Formula & Space group & Theory & ε$_{∞}$ (isotropic average) & Directionally averaged long-wavelength refractive index \\
\hline
K3NaC4N4 & Fmm2 & r²SCAN & 2.058 & 1.435 \\